DFT results

PBEsol ΔSCF on r2SCAN+rVV10 geometries gives a surface Al atom (bonded to F and 4 O, and to C of the adsorbate; 1.7 Å below the adsorbate-free surface's top heavy atom) beside intact adsorbed Pt(MeCp)Me3 on amorphous Al2O3 with 7.2 F per nm² (coverage 0.90 per nm²) (remark: its lab check passed, but had no case like this; one small patch, and a learned potential made the glass; the surface is metastable, as it has a lower form) an Al 2p3/2 BE shift from the substrate signal of 0.14 eV. HSE06 ΔSCF on r2SCAN+rVV10 geometries predicts that a surface Al atom (bonded to 3 N; 2.8 Å below the adsorbate-free surface's top heavy atom) beside intact adsorbed BF3 on clean AlN(10-10) surface (coverage 1.08 per nm²) (remark: its lab check passed, but had no case like this; at best metastable, as a reacted form is lower; a bond of the surface opens) has an Al 2p3/2 BE shift from the substrate signal of 1.15 eV. RPBE ΔSCF on r2SCAN+rVV10 geometries predicts that an Al atom (in CH3Al; bonded to C, and to 3 Al of the surface) of the adsorbed product of the step AlMe2* → AlMe* + Me* (earlier: AlMe3 monomer dissociates at its bond to Me) on clean Al(111) surface (coverage 0.91 per nm²) (remark: not checked against measurements; the product may have lower forms) has a core-level Al 2p3/2 binding-energy shift (relative to Al bonded to 3 C in gaseous AlMe3, after adding the adsorbate-free surface's work function) of -2.83 eV. r2SCAN ΔSCF on r2SCAN+rVV10 geometries gives an Al atom (in AlCl2; bonded to 2 Cl, and to 2 O of the surface) of the adsorbed product of the step O-H* + AlCl3 → O-AlCl2* + HCl on a-HfO2 (6.7 OH/nm²) (coverage 0.84 per nm²) (remark: not checked against measurements; one small patch, and a learned potential made the glass; the product may have lower forms) an Al 2p3/2 CLS relative to Al coordinated to 3 Cl in an isolated AlCl3 molecule of -3.86 eV, an initial-state Al 2p3/2 chemical shift referenced to Al bonded to 3 Cl atoms in the free AlCl3 molecule of -2.81 eV and an Al 2p3/2 core-level shift minus its initial-state part, relative to Al bonded to 3 Cl in gas-phase AlCl3 of -1.05 eV.